{"formula": "rutile TiO2", "case": "(001) film strained 50% of the way to the lattice of RuO2, space group P42/mnm", "xc": "DD-PBE0 on r2SCAN+rVV10 geometries", "remark": "not checked against measurements", "computed band-gap energy [eV]": 3.01}
{"formula": "(Sc, Nb) co-doped monoclinic HfO₂ (P21/c) with 6.25% Sc and 6.25% Nb on the cation sites", "case": "stress-free, one quasi-random Hf28Sc2Nb2O64 cell", "xc": "DFT-PBEsol", "remark": "not checked against measurements", "computed band-gap energy (counting any defect levels) [eV]": 3.06}
{"formula": "HfO₂:Gd,F (P21/c monoclinic) with 3.12% cation-site Gd and 1.56% anion-site F", "case": "stress-free, one quasi-random Hf31GdO63F cell", "xc": "DFT-HSE06", "remark": "not checked against measurements; 4f levels left out", "computed band-gap energy (counting any defect levels) [eV]": 5.75}
{"formula": "Si-substituted Hf₀.₅Zr₀.₅O₂ (monoclinic, P21/c) with a Si cation fraction of 6.25%", "case": "clamped to the polar phase's (111) plane at -2% biaxial strain, in its own lowest orientation, one quasi-random Hf15Zr15Si2O64 cell", "xc": "HSE06 on r2SCAN+rVV10 geometries", "remark": "not checked against measurements; the monoclinic phase is strongly distorted", "computed band-gap energy (counting any defect levels) [eV]": 5.75}
{"formula": "CaTiO₃ (perovskite, 8 f.u. cell, 2 La in place of Ca, 2 Ga in place of Ti)", "case": "one quasi-random cell, stress-free, space group Pm", "xc": "r2SCAN+rVV10", "remark": "not checked against measurements", "computed band-gap energy [eV]": 2.68}
{"formula": "antipolar o-Hf₀.₅Zr₀.₅O₂ (Pbca) containing 6.25% Al and 3.12% Ce on a cation basis plus compensating V_O on 1.56% of the O sublattice", "case": "stress-free, one quasi-random Zr15Hf14Al2CeO63 cell", "xc": "HSE06 on r2SCAN+rVV10 geometries", "remark": "not checked against measurements", "computed band-gap energy (counting any defect levels) [eV]": 3.74}
{"formula": "GaN with 16.7% cation-site La doping in the layered-hexagonal (h-BN-type) phase, layers held planar", "case": "clamped to the wurtzite phase's (0001) plane at +3% biaxial strain, one quasi-random Ga40La8N48 cell", "xc": "HSE06 on r2SCAN+rVV10 geometries", "remark": "this method missed its lab check", "computed band-gap energy (counting any defect levels) [eV]": 2.30}
{"formula": "wurtzite Al0.67Sc0.33N with B on 16.7% of the cation sites", "case": "(0001) film at -3% biaxial strain, one quasi-random Al24Sc16B8N48 cell, uniform polarization reversal through the layered hexagonal structure", "xc": "HSE06 on r2SCAN+rVV10 geometries", "computed band-gap energy (at the transition state) [eV]": 3.37}
{"formula": "ZrO₂:Y,F (P21/c monoclinic) with 12.5% cation-site Y and 6.25% anion-site F", "case": "stress-free, one quasi-random Zr28Y4O60F4 cell", "xc": "DFT-HSE06", "remark": "not checked against measurements", "computed band-gap energy (counting any defect levels) [eV]": 5.48}
{"formula": "wurtzite GaN with In on 8.33% of the cation sites", "case": "(0001) film at +3% biaxial strain, one quasi-random Ga44In4N48 cell", "xc": "HSE06 on r2SCAN+rVV10 geometries", "remark": "this method missed its lab check", "computed band-gap energy (counting any defect levels) [eV]": 2.56}
{"formula": "monoclinic P21/c ZrO₂ with 18.8% cation-site Sm doping and 4.69% of O sites vacant for charge compensation", "case": "stress-free, one quasi-random Zr26Sm6O61 cell", "xc": "HSE06 on r2SCAN+rVV10 geometries", "remark": "not checked against measurements; 4f levels left out", "computed band-gap energy (counting any defect levels) [eV]": 5.21}
{"formula": "wurtzite Al0.67Sc0.33N with Ga on 8.33% of the cation sites", "case": "(0001) film at -1% biaxial strain, one quasi-random Al28Sc16Ga4N48 cell, uniform polarization reversal through the layered hexagonal structure", "xc": "HSE06 on r2SCAN+rVV10 geometries", "computed band-gap energy (at the transition state) [eV]": 2.67}
{"formula": "antipolar orthorhombic (Pbca) Hf0.5Zr0.5O2", "case": "clamped to the polar phase's (111) plane at +1% biaxial strain, in its own lowest orientation, one quasi-random Hf16Zr16O64 cell", "xc": "DFT (LDA)", "remark": "not checked against measurements", "computed band-gap energy [eV]": 3.92}
{"formula": "ZrO₂:Gd,Sc (P21/c monoclinic), Gd on 6.25% and Sc on 6.25% of cation sites, compensating vacancies on 3.12% of O sites", "case": "stress-free, one quasi-random Zr28Gd2Sc2O62 cell", "xc": "DFT-r2SCAN", "remark": "not checked against measurements; 4f levels left out", "computed band-gap energy (counting any defect levels) [eV]": 4.16}
{"formula": "180° domain wall on the (101̄0) plane in wurtzite AlN", "case": "the zigzag inversion boundary IDB*, at -2% biaxial strain across the polar axis", "xc": "HSE06 on r2SCAN+rVV10 geometries", "remark": "not checked against measurements; small changes of the gap are unreliable", "computed band-gap energy (of a single domain, on the supercell's k-mesh) [eV]": 6.02, "computed band-gap energy (with the walls, on the supercell's k-mesh) [eV]": 5.93, "valence-band offset relative to a single domain [eV]": 0.06, "conduction-band edge shift relative to a single domain [eV]": -0.03}
{"formula": "wurtzite-structure Al₀.₈₃Sc₀.₁₇N with 12.5% of its cation sites occupied by Y", "case": "stress-free, one quasi-random Al34Sc8Y6N48 cell", "xc": "HSE06 on r2SCAN+rVV10 geometries", "remark": "this method missed its lab check", "computed band-gap energy (counting any defect levels) [eV]": 4.47}